Calculated properties

## monoclinic HfO2 (space group P21/c), Nb on Hf's site next to S on O's site, charge -1, spin 1, on the O site with 3 Hf at a mean 2.08 Å, about C1 symmetry, nucleus: O with 3 Hf at 2.12 to 2.23 Å and 1 Nb at 2.17 Å, 2.17 Å from the atom with the most spin
DD-PBE0 on HSE06 geometries results
isotropic ¹⁷O hyperfine coupling a: -0.56 MHz
axial ¹⁷O hyperfine coupling b (A∥ = a + 2b): -2.31 MHz
net spin on the atom (in its Voronoi cell): 0.071 electrons

## monoclinic ZrO2 (space group P21/c), Y on Zr's site next to interstitial H, charge +1, spin 1/2, about C1 symmetry, nucleus: O with 2 Zr at 2.03 to 2.10 Å and 1 Y at 2.16 Å, 2.74 Å from the atom with the most spin
PBEsol on HSE06 geometries results
remark: a lower, rearranged state exists
isotropic ¹⁷O hyperfine coupling a: -1.53 MHz
axial ¹⁷O hyperfine coupling b (A∥ = a + 2b): -3.03 MHz
net spin on the atom (in its Voronoi cell): 0.018 electrons

## alpha-Al<sub>2</sub>O<sub>3</sub>, Zn–Zn complex (Zn<sub>Al</sub>–Zn<sub>Al</sub>), charge +1, spin 3/2, about C1 symmetry, nucleus: O with 3 Al at 1.88 to 2.01 Å and 1 Zn at 2.08 Å, 2.78 Å from the atom with the most spin
r²SCAN on HSE06 geometries results
remark: the ground state is unsure; in a test radical the isotropic part was over 25% off the all-electron value
isotropic ¹⁷O hyperfine coupling a: -15.0 MHz
axial ¹⁷O hyperfine coupling b (A∥ = a + 2b): -15.1 MHz

## alpha-quartz GeO<sub>2</sub>, vacancy–Hf complex (V<sub>Ge</sub>–Hf<sub>Ge</sub>), charge -1, spin 1/2, about C1 symmetry, nucleus: O with 1 O at 1.31 Å and 1 Ge at 1.85 Å, 1.31 Å from the atom with the most spin
DFT-HSE06 results
isotropic ¹⁷O hyperfine coupling a: -30.4 MHz
axial ¹⁷O hyperfine coupling b (A∥ = a + 2b): -56.7 MHz
quadrupole coupling eQVzz/h of ¹⁷O: -13.0 MHz
field-gradient asymmetry η: 0.19
net spin on the atom (in its Voronoi cell): 0.308 electrons
net s spin on the atom (in its PAW sphere): 0.005 electrons